{"compound": "α-cristobalite SiO2(101) slab bearing 4.9 single silanols (≡Si-OH) per square nanometer of surface", "system": "band of the antisymmetric deformation of CH3 bonded to C (mixed with the scissor of CH2 bonded to C and N; 4 modes per cell) at the reacting site after the step O-SiMe3* + SiH2(NEt2)2 → O-SiH2(NEt2)* + SiMe3(NEt2) (earlier: SiMe3(NMe2) binds at O-H and loses NMe2 as HNMe2), 1.6 nm² surface cell", "method": "DFT (PBEsol)", "remark": "not checked against measurements; the product may have lower forms; rough, from few k-points", "infrared band strength per cell, summed over the two in-plane axes [km/mol]": 32}
{"compound": "Si(100)-(2×1), with one H on each dimer atom", "system": "band of the C-C stretch of CH bonded to two C and Ru (mixed with the bend of CH bonded to two C and Ru; the 3rd highest in wavenumber of 3 such; 2 modes per cell) at the reacting site after the step Si-H* + Ru(EtCp)(dmpd) → Si-Ru(EtCp)* + Hdmpd (dmpd = 2,4-dimethylpentadienyl), 1.2 nm² cell", "method": "DFT (PBEsol)", "remark": "not checked against measurements; the product may have lower forms; rough, from few k-points", "infrared band strength per cell, summed over the two in-plane axes [km/mol]": 20}
{"compound": "bare Ge(100), with buckled dimers (p(2×2))", "system": "band of the Mo-O stretch of O bonded to Ge and Mo (one mode per cell) at the reacting site after the step MoO2Cl* → MoO2* + Cl* (earlier: MoO2Cl2 dissociates at its bond to Cl), 1.3 nm² cell", "method": "rev-vdW-DF2", "remark": "not checked against measurements; the product may have lower forms", "infrared intensity I_⊥ (per cell, field perpendicular to the surface plane) [km/mol]": 3.4}
{"compound": "amorphous InGaZnO4 with 6.9 OH per nm²", "system": "band of the bend of OH bonded to two Zn (one mode per cell) at the reacting site before the step O-HfCl3* + H2O → O-HfCl2(OH)* + HCl (earlier: HfCl4 binds at O-H and loses Cl as HCl), 1.2 nm² cell", "method": "DFT (PBEsol)", "remark": "not checked against measurements; one small patch, and a learned potential made the glass; other bonds also changed, which the equation doesn't show; rough, from few k-points", "infrared band strength per cell, summed over the two in-plane axes [km/mol]": 160}
{"compound": "bare Mo(110)", "system": "band of the symmetric Mo-C stretch of CH2 bonded to C and three Mo (mixed with the skeletal bend at CH2 bonded to C and three Mo; skeletal bend at Mo bonded to C and 10 Mo; one mode per cell) at the reacting site before the step Et* → CH2=CH2* + H* (earlier: Et is adsorbed alone), 1.1 nm² cell", "method": "DFT (PBEsol)", "remark": "not checked against measurements", "infrared intensity I_⊥ (per cell, field perpendicular to the surface plane) [km/mol]": 0.0}
{"compound": "OH-terminated α-Al2O3(1-102) with 4.1 terminal OH nm⁻² and 4.1 bridging OH nm⁻²", "system": "band of the O-H stretch of weakly hydrogen-bonded OH bonded to Al (one mode per cell) at the reacting site after the step O-H* + HfCl4 → O-HfCl3* + HCl, 1.2 nm² surface cell", "method": "rev-vdW-DF2", "remark": "not checked against measurements; the product may have lower forms", "infrared intensity I_⊥ (per cell, field perpendicular to the surface plane) [km/mol]": 12}
{"compound": "bare W(110)", "system": "band of the C-C stretch of CH bonded to two C and Ru (the lower in wavenumber of 2 such; one mode per cell) at the reacting site after the step RuCp2 → Ru(C5H5)* + C5H5*, 1.1 nm² cell", "method": "rev-vdW-DF2", "remark": "not checked against measurements; the product may have lower forms", "infrared intensity I_⊥ (per cell, field perpendicular to the surface plane) [km/mol]": 1.9}
{"compound": "β-Si3N4(10-10) with 4.5 NH2/nm² and 4.5 NH/nm²", "system": "band of the antisymmetric C-H stretch of CH3 bonded to N (the 2nd highest in wavenumber of 3 such; 4 modes per cell) at the reacting site after the step N-H* + Hf(NMe2)4 → N-Hf(NMe2)3* + HNMe2, 1.3 nm² surface cell", "method": "DFT (PBEsol)", "remark": "not checked against measurements; the product may have lower forms; rough, from few k-points", "infrared band strength per cell, summed over the two in-plane axes [km/mol]": 160}
{"compound": "saturated AlN(10-10) with one Al–NH2 bond per topmost Al and one N–H bond per topmost N", "system": "band of the Al-N stretch of NH2 bonded to Al (one mode per cell) at the reacting site after the step N-H* + Hf(NEtMe)4 → N-Hf(NEtMe)3* + HNEtMe, 0.9 nm² surface cell", "method": "rev-vdW-DF2", "remark": "not checked against measurements; the product may have lower forms", "infrared intensity I_⊥ (per cell, field perpendicular to the surface plane) [km/mol]": 10}
{"compound": "Ru(0001) with no preadsorbed species", "system": "band of the in-plane vibration of H bonded to three Ru (the lower in wavenumber of 2 such; one mode per cell) at the reacting site after the step EtSH → SEt* + H* (EtSH dissociates at a bond to H), 1.0 nm² surface cell", "method": "rev-vdW-DF2", "remark": "not checked against measurements; the product may have lower forms", "infrared intensity I_⊥ (per cell, field perpendicular to the surface plane) [km/mol]": 0.0}
{"compound": "Ir(111) with no preadsorbed species", "system": "band of the C-O stretch of CO bonded to three Ir (one mode per cell) at the reacting site after the step CoCp(CO)2 → Co(C5H5)(CO)* + CO*, 1.0 nm² surface cell", "method": "rev-vdW-DF2", "remark": "not checked against measurements; the product may have lower forms", "infrared intensity I_⊥ (per cell, field perpendicular to the surface plane) [km/mol]": 39}
{"compound": "a-HfO2 with 6.7 surface OH sites per nm²", "system": "band of the symmetric Hf-O stretch of OH bonded to two Hf (mixed with the Hf-O stretch of OH bonded to Hf; one mode per cell), 1.2 nm² surface cell", "method": "r2SCAN+rVV10", "remark": "not checked against measurements; one small patch, and a learned potential made the glass; less sure, as it couples to atoms that were held", "infrared intensity I_⊥ (per cell, field perpendicular to the surface plane) [km/mol]": 28}